Simulation summary

| Crystal | Symmetry | Case | Method | Remark | Result |
|---|---|---|---|---|---|
| Nb2O5 | P1 | Mo on Nb's site, site 1a at 0.71 0.47 0.0 | r2SCAN with HSE06 band edges | further charges may be stable; Its formation energy is below zero at every Fermi level, so either the crystal takes up this defect in bulk, or a competing phase that would limit it isn't listed | unpaired-electron count n_unp at a net charge of +1 0.00; unpaired-electron count n_unp at a net charge of 0 1 |
| Ge | - | Ru migration by the interstitial mechanism, diamond-cubic, charge 0, unpaired electrons: 2 | hybrid DFT (HSE06) | - | migration energy for three-dimensional diffusion 0.53 eV |
| Ba2SrWO6 | I4/m | (101) surface, ending in half a plane of Sr over O, from the bulk band edges | hybrid DFT (HSE06) | - | electron affinity χ -0.5 eV |
| LaY3O6 | C2 | (001) surface, ending in LaO2 over YO, from the bulk band edges | hybrid DFT (HSE06) | - | electron affinity χ 0.4 eV |